Calculated properties

Crystal & Case & Theory & Remark & Energy relative to 0.875 perovskite BaTiO3 + 0.125 perovskite KNbO3 [meV per formula unit] \\
\hline
perovskite BaTiO$_3$ with 1 K on the Ba site and 1 Nb on the Ti site in 8 formula units & one SQS supercell, lattice and ions fully relaxed & LDA & not checked against measurements & 22.0 \\